* Li3NaCl4 [Pm-3m]: r2SCAN EST (hole) 1.20 eV, position of the hole polaron level relative to the valence band edge 3.32 eV
* chalcopyrite GaCuS2: r2SCAN calculated density 4.41 g/cm³, energy above the convex hull of competing phases -68 meV atom⁻¹, cohesive energy per atom 3.87 eV/atom; vs observed: density = 4.37 g/cm³ (gallite, chalcopyrite type, from X-ray cell)
* PtRb2F6 [P-3m1]: r2SCAN EST (hole) 0.92 eV, position of the hole polaron level relative to the valence band edge 2.01 eV
* Mg3Ti2O5 [P-3m1]: r2SCAN modulus of rigidity 159 GPa, Young's modulus (Y) 377 GPa